IrPt2Cu (R-3m)
functional: r²SCAN
imaginary part of the interband dielectric function at 3 eV: 12
imaginary part of the interband dielectric function at 5 eV: 5.0

BaLaCu2Si2 (P-3m1)
functional: r²SCAN
imaginary part of the interband dielectric function at 3 eV: 8.8
imaginary part of the interband dielectric function at 5 eV: 7.0

LaNiCu2 (P-1)
functional: r²SCAN
imaginary part of the interband dielectric function at 0.5 eV: 73
imaginary part of the interband dielectric function at 0.75 eV: 44
imaginary part of the interband dielectric function at 1 eV: 35
imaginary part of the interband dielectric function at 1.25 eV: 26
imaginary part of the interband dielectric function at 1.5 eV: 20
imaginary part of the interband dielectric function at 2 eV: 20

MgCuAgAu (P4/nmm)
functional: r²SCAN
imaginary part of the interband dielectric function at 0.5 eV: 97
imaginary part of the interband dielectric function at 0.75 eV: 34
imaginary part of the interband dielectric function at 1 eV: 21
imaginary part of the interband dielectric function at 1.25 eV: 15
imaginary part of the interband dielectric function at 1.5 eV: 8.6
imaginary part of the interband dielectric function at 2 eV: 3.6

MnZn2Ga (I4/mmm)
functional: r²SCAN
imaginary part of the interband dielectric function at 3 eV: 17
imaginary part of the interband dielectric function at 5 eV: 8.7

CaRuIrP2 (P3221)
functional: r²SCAN
imaginary part of the interband dielectric function at 3 eV: 13
imaginary part of the interband dielectric function at 5 eV: 8.0

YRh2Pt3 (Cmmm)
functional: r²SCAN
imaginary part of the interband dielectric function at 3 eV: 14
imaginary part of the interband dielectric function at 5 eV: 7.3

Sc3AuAl3Sn2 (P-62m)
functional: r²SCAN
imaginary part of the interband dielectric function at 0.5 eV: 27
imaginary part of the interband dielectric function at 0.75 eV: 20
imaginary part of the interband dielectric function at 1 eV: 25
imaginary part of the interband dielectric function at 1.25 eV: 26
imaginary part of the interband dielectric function at 1.5 eV: 27
imaginary part of the interband dielectric function at 2 eV: 20

ScRu6As4 (P-6m2)
functional: r²SCAN
imaginary part of the interband dielectric function at 0.5 eV: 31
imaginary part of the interband dielectric function at 0.75 eV: 46
imaginary part of the interband dielectric function at 1 eV: 37
imaginary part of the interband dielectric function at 1.25 eV: 33
imaginary part of the interband dielectric function at 1.5 eV: 31
imaginary part of the interband dielectric function at 2 eV: 25

Rh4AuGa3 (P4/mmm)
functional: r²SCAN
imaginary part of the interband dielectric function at 3 eV: 14
imaginary part of the interband dielectric function at 5 eV: 5.6

Sr3YS4 (Cmmm)
functional: r2SCAN+rVV10
imaginary part of the interband dielectric function at 0.5 eV: 0.10
imaginary part of the interband dielectric function at 0.75 eV: 0.05
imaginary part of the interband dielectric function at 1 eV: 1.6
imaginary part of the interband dielectric function at 1.25 eV: 0.90
imaginary part of the interband dielectric function at 1.5 eV: 0.50
imaginary part of the interband dielectric function at 2 eV: 0.43

Sc2SnO2 (I4/mmm)
functional: r²SCAN
imaginary part of the interband dielectric function at 3 eV: 7.4
imaginary part of the interband dielectric function at 5 eV: 5.1

CaRhGa4 (Pmma)
functional: r²SCAN
imaginary part of the interband dielectric function at 3 eV: 15
imaginary part of the interband dielectric function at 5 eV: 7.9

CePd2Al3 (P6/mmm)
functional: r²SCAN
imaginary part of the interband dielectric function at 0.5 eV: 61
imaginary part of the interband dielectric function at 0.75 eV: 29
imaginary part of the interband dielectric function at 1 eV: 28
imaginary part of the interband dielectric function at 1.25 eV: 20
imaginary part of the interband dielectric function at 1.5 eV: 17
imaginary part of the interband dielectric function at 2 eV: 11

PdTe2 (Pnnm)
functional: r2SCAN+rVV10
imaginary part of the interband dielectric function at 0.5 eV: 73
imaginary part of the interband dielectric function at 0.75 eV: 56
imaginary part of the interband dielectric function at 1 eV: 36
imaginary part of the interband dielectric function at 1.25 eV: 26
imaginary part of the interband dielectric function at 1.5 eV: 19
imaginary part of the interband dielectric function at 2 eV: 14

Nb2V3Ga (R-3m)
functional: r²SCAN
imaginary part of the interband dielectric function at 3 eV: 18
imaginary part of the interband dielectric function at 5 eV: 12

Ta2NbW (P4/mmm)
functional: r²SCAN
imaginary part of the interband dielectric function at 3 eV: 18
imaginary part of the interband dielectric function at 5 eV: 21

Y3Ni3Cu (Cmcm)
functional: r²SCAN
imaginary part of the interband dielectric function at 3 eV: 13
imaginary part of the interband dielectric function at 5 eV: 5.2

Ca3Rh2Zn (R-3c)
functional: r²SCAN
imaginary part of the interband dielectric function at 3 eV: 7.9
imaginary part of the interband dielectric function at 5 eV: 3.6

Ba2NiAgN (P4/mmm)
functional: r²SCAN
imaginary part of the interband dielectric function at 3 eV: 7.9
imaginary part of the interband dielectric function at 5 eV: 2.8

SrScAu2 (P4/mmm)
functional: r²SCAN
imaginary part of the interband dielectric function at 3 eV: 10
imaginary part of the interband dielectric function at 5 eV: 4.7

Ni5GeB (P4/mmm)
functional: r²SCAN
imaginary part of the interband dielectric function at 3 eV: 11
imaginary part of the interband dielectric function at 5 eV: 7.4

Ca3MgAu6Ge4 (Imm2)
functional: r²SCAN
imaginary part of the interband dielectric function at 3 eV: 17
imaginary part of the interband dielectric function at 5 eV: 5.9

Pd12AlBi3 (P4/mmm)
functional: r²SCAN
imaginary part of the interband dielectric function at 0.5 eV: 34
imaginary part of the interband dielectric function at 0.75 eV: 33
imaginary part of the interband dielectric function at 1 eV: 44
imaginary part of the interband dielectric function at 1.25 eV: 37
imaginary part of the interband dielectric function at 1.5 eV: 37
imaginary part of the interband dielectric function at 2 eV: 36

La2Pt4Ge3As (P-4m2)
functional: r²SCAN
imaginary part of the interband dielectric function at 3 eV: 9.5
imaginary part of the interband dielectric function at 5 eV: 8.7

K3Cu2PdBr9 (P-3m1)
functional: r2SCAN+U+rVV10
imaginary part of the interband dielectric function at 3 eV: 0.63
imaginary part of the interband dielectric function at 5 eV: 1.2

ScNi5Zn7 (Imm2)
functional: r²SCAN
imaginary part of the interband dielectric function at 0.5 eV: 95
imaginary part of the interband dielectric function at 0.75 eV: 52
imaginary part of the interband dielectric function at 1 eV: 38
imaginary part of the interband dielectric function at 1.25 eV: 27
imaginary part of the interband dielectric function at 1.5 eV: 22
imaginary part of the interband dielectric function at 2 eV: 18

TiPtGa2 (P4/mmm)
functional: r²SCAN
imaginary part of the interband dielectric function at 3 eV: 14
imaginary part of the interband dielectric function at 5 eV: 10

SrCu5As3 (Cmcm)
functional: r²SCAN
imaginary part of the interband dielectric function at 0.5 eV: 30
imaginary part of the interband dielectric function at 0.75 eV: 37
imaginary part of the interband dielectric function at 1 eV: 20
imaginary part of the interband dielectric function at 1.25 eV: 12
imaginary part of the interband dielectric function at 1.5 eV: 9.1
imaginary part of the interband dielectric function at 2 eV: 9.9

Ca2Ni4GaP3 (P-4m2)
functional: r²SCAN
imaginary part of the interband dielectric function at 0.5 eV: 46
imaginary part of the interband dielectric function at 0.75 eV: 30
imaginary part of the interband dielectric function at 1 eV: 25
imaginary part of the interband dielectric function at 1.25 eV: 18
imaginary part of the interband dielectric function at 1.5 eV: 14
imaginary part of the interband dielectric function at 2 eV: 9.9

BaGa3Ge (I4mm)
functional: r²SCAN
imaginary part of the interband dielectric function at 3 eV: 19
imaginary part of the interband dielectric function at 5 eV: 6.2

V4AlGeC2 (P-6m2)
functional: r²SCAN
imaginary part of the interband dielectric function at 3 eV: 13
imaginary part of the interband dielectric function at 5 eV: 16